DFT results

RPBE gives In2AlN3 [Cmc21] a volume of 14.4 Å³/atom. MACE-MPA-0+D3(BJ) (machine-learned potential) gives Mg3Zn2O5 [R-3m] (-3% biaxial strain in the (0001) plane) a volume of 9.2 Å³/atom.